Simulation summary

Q: What does r2SCAN meta-GGA give for the N_C–Al_C complex in cubic diamond (C) (energetically preferred configuration in each charge state)?
A: The minimum principal component of the elastic dipole tensor, charge state -1, Fermi level at the valence band maximum (positive for expansion) is 22.7 eV, the intermediate principal value of the elastic dipole tensor (positive = expansive) for charge state -1, Fermi level at the VBM is 26.4 eV and the largest eigenvalue of the defect force-dipole tensor at charge -1, with the Fermi level at the valence band edge (positive when the defect expands the lattice) is 48.4 eV.

Q: What does HSEsol give for the Y_Zr–La_Zr complex in zircon-type ZrSiO4 (energetically preferred configuration in each charge state) (remark: the supercell may bias an open shell's anisotropy; not checked against measurements)?
A: The lowest principal elastic dipole moment at charge 0 (positive sign: defect expands the lattice) is 33.5 eV, the P_2 (q = 0), elastic dipole tensor eigenvalue with P_1 ≤ P_2 ≤ P_3 (positive for expansion) is 35.1 eV and the maximum eigenvalue of the elastic dipole tensor P_ij for q = 0 (positive = expansive) is 46.0 eV.

Task: estimate the r2SCAN meta-GGA result for the Ti_Hf–Sr_Hf complex in HfZrO4 (hafnium zirconium oxide) (Pc) (ordered alloy, ground-state structure in each charge state) (remark: the pair may not be bound; the supercell may bias an open shell's anisotropy; not checked against measurements).
Answer: minimum principal component of the elastic dipole tensor, charge state -3, Fermi level at the valence band maximum (positive for expansion) 13.9 eV, intermediate principal value of the elastic dipole tensor (positive = expansive) for charge state -3, Fermi level at the VBM 21.1 eV and largest eigenvalue of the defect force-dipole tensor at charge -3, with the Fermi level at the valence band edge (positive when the defect expands the lattice) 29.5 eV

Task: estimate the r2SCAN meta-GGA result for C on O's site next to interstitial Li in α-quartz SiO2 (P3221) (in its lowest form at each charge) (remark: not checked against measurements).
Answer: minimum principal component of the elastic dipole tensor, charge state -1, Fermi level at the valence band maximum (positive for expansion) -0.9 eV, intermediate principal value of the elastic dipole tensor (positive = expansive) for charge state -1, Fermi level at the VBM 4.7 eV and largest eigenvalue of the defect force-dipole tensor at charge -1, with the Fermi level at the valence band edge (positive when the defect expands the lattice) 6.4 eV

Q: What does DD-r2SCAN give for the Y_Hf–B_Si complex in hafnon (HfSiO4) (energetically preferred configuration in each charge state) (remark: not checked against measurements)?
A: The lowest principal elastic dipole moment at charge 0 (positive sign: defect expands the lattice) is 4.7 eV, the P_2 (q = 0), elastic dipole tensor eigenvalue with P_1 ≤ P_2 ≤ P_3 (positive for expansion) is 8.9 eV and the maximum eigenvalue of the elastic dipole tensor P_ij for q = 0 (positive = expansive) is 12.3 eV.

Task: estimate the DD-r2SCAN result for a Nb_Si center in zinc-blende SiGe (ordered alloy, ground-state structure in each charge state) (remark: not checked against measurements).
Answer: lowest principal elastic dipole moment at charge 0 (positive sign: defect expands the lattice) 5.1 eV, P_2 (q = 0), elastic dipole tensor eigenvalue with P_1 ≤ P_2 ≤ P_3 (positive for expansion) 5.1 eV and maximum eigenvalue of the elastic dipole tensor P_ij for q = 0 (positive = expansive) 7.7 eV

Task: estimate the DD-r2SCAN result for Ga on Al's site next to interstitial H in α-Al2O3 (R-3c) (in its lowest form at each charge) (remark: not checked against measurements).
Answer: minimum principal component of the elastic dipole tensor, charge state +1, Fermi level at the valence band maximum (positive for expansion) 3.6 eV, intermediate principal value of the elastic dipole tensor (positive = expansive) for charge state +1, Fermi level at the VBM 8.6 eV and largest eigenvalue of the defect force-dipole tensor at charge +1, with the Fermi level at the valence band edge (positive when the defect expands the lattice) 16.1 eV

Task: estimate the HSE06 hybrid DFT result for the In_Hf–In_Hf complex in monoclinic HfO2 (P21/c) (energetically preferred configuration in each charge state) (remark: the pair may not be bound; not checked against measurements).
Answer: minimum principal component of the elastic dipole tensor, charge state -2, Fermi level at the valence band maximum (positive for expansion) 6.1 eV, intermediate principal value of the elastic dipole tensor (positive = expansive) for charge state -2, Fermi level at the VBM 6.9 eV and largest eigenvalue of the defect force-dipole tensor at charge -2, with the Fermi level at the valence band edge (positive when the defect expands the lattice) 16.1 eV

Q: What does HSE06 hybrid DFT give for Mg on Si's site next to vanadium (V, which isn't a vacancy) on Si's site in 4H-SiC (P63mc) (in its lowest form at each charge) (remark: not checked against measurements)?
A: The lowest principal elastic dipole moment at charge 0 (positive sign: defect expands the lattice) is 9.2 eV, the P_2 (q = 0), elastic dipole tensor eigenvalue with P_1 ≤ P_2 ≤ P_3 (positive for expansion) is 13.1 eV and the maximum eigenvalue of the elastic dipole tensor P_ij for q = 0 (positive = expansive) is 18.3 eV.

Q: What does DFT (PBEsol) give for a Ca_i center in A-La2O3 (lowest-energy state along the hop path) (remark: not checked against measurements)?
A: The minimum principal component of the elastic dipole tensor, charge state +2, Fermi level at the valence band maximum (positive for expansion) is 9.3 eV, the intermediate principal value of the elastic dipole tensor (positive = expansive) for charge state +2, Fermi level at the VBM is 10.6 eV and the largest eigenvalue of the defect force-dipole tensor at charge +2, with the Fermi level at the valence band edge (positive when the defect expands the lattice) is 10.6 eV.

Task: estimate the HSE06 hybrid DFT result for a Sb_i center in c-BN (lowest-energy state along the hop path) (remark: a rival form or path lies close; not checked against measurements).
Answer: minimum principal component of the elastic dipole tensor, charge state -1, Fermi level at the valence band maximum (positive for expansion) 48.4 eV, intermediate principal value of the elastic dipole tensor (positive = expansive) for charge state -1, Fermi level at the VBM 68.7 eV and largest eigenvalue of the defect force-dipole tensor at charge -1, with the Fermi level at the valence band edge (positive when the defect expands the lattice) 101.8 eV

Q: What does HSE06 hybrid DFT give for the F_i–Zn_In complex in bixbyite In2O3 (energetically preferred configuration in each charge state) (remark: the pair may not be bound; not checked against measurements)?
A: The minimum principal component of the elastic dipole tensor, charge state -2, Fermi level at the valence band maximum (positive for expansion) is 2.2 eV, the intermediate principal value of the elastic dipole tensor (positive = expansive) for charge state -2, Fermi level at the VBM is 5.6 eV and the largest eigenvalue of the defect force-dipole tensor at charge -2, with the Fermi level at the valence band edge (positive when the defect expands the lattice) is 6.8 eV.

Q: What does DD-r2SCAN give for the C_N–Be_Al complex in wurtzite AlN (energetically preferred configuration in each charge state) (remark: not checked against measurements)?
A: The lowest principal elastic dipole moment at charge 0 (positive sign: defect expands the lattice) is 0.8 eV, the P_2 (q = 0), elastic dipole tensor eigenvalue with P_1 ≤ P_2 ≤ P_3 (positive for expansion) is 1.3 eV and the maximum eigenvalue of the elastic dipole tensor P_ij for q = 0 (positive = expansive) is 2.8 eV.

Q: What does DFT (PBEsol) give for the V_Au–Mo_Au complex in fcc Au (lowest-energy state along the hop path) (remark: this method missed its lab check)?
A: The minimum principal component of the elastic dipole tensor (positive = expansive) is -8.8 eV, the intermediate principal elastic dipole component (sign convention: positive = expansive) is -8.5 eV and the elastic dipole tensor, max. principal value (> 0 for expansion) is -8.5 eV.

Task: estimate the HSE06 hybrid DFT result for the Te_Si–S_Si complex in diamond cubic Si (Fd-3m) (energetically preferred configuration in each charge state).
Answer: lowest principal elastic dipole moment at charge 0 (positive sign: defect expands the lattice) 4.7 eV, P_2 (q = 0), elastic dipole tensor eigenvalue with P_1 ≤ P_2 ≤ P_3 (positive for expansion) 4.7 eV and maximum eigenvalue of the elastic dipole tensor P_ij for q = 0 (positive = expansive) 8.6 eV

Q: What does DD-r2SCAN give for the N_i–S_N complex in hexagonal GaN (energetically preferred configuration in each charge state) (remark: not checked against measurements)?
A: The lowest principal elastic dipole moment at charge 0 (positive sign: defect expands the lattice) is 20.4 eV, the P_2 (q = 0), elastic dipole tensor eigenvalue with P_1 ≤ P_2 ≤ P_3 (positive for expansion) is 25.1 eV and the maximum eigenvalue of the elastic dipole tensor P_ij for q = 0 (positive = expansive) is 33.8 eV.